{"compound": "LaHCl2", "space_group": "R3m", "system": "isolated sheet, 1L", "method": "HISS+SOC", "ionisation energy [eV]": 8.88}
{"compound": "SnAu(110) surface", "space_group": "Pm-3m", "system": "9.9 Å thick film", "method": "MS0", "density of electronic states g(E) within roughly 0.2 eV on either side of the Fermi level [states/eV per atom]": 0.430}
{"compound": "CdHg2S2Se", "space_group": "C2", "method": "r²SCAN+D3(BJ)", "a [Å]": 7.011, "unit-cell edge length b [Å]": 4.286, "c [Å]": 9.722}
{"compound": "Sn3Ge4Se2Te5", "space_group": "Cm", "system": "gallium-on-tin substitution (site 2 of 3), on 1 of 9 sublattice sites", "method": "SevenNet-l3i5 (machine-learned potential)", "energy of substitution [eV]": 0.16}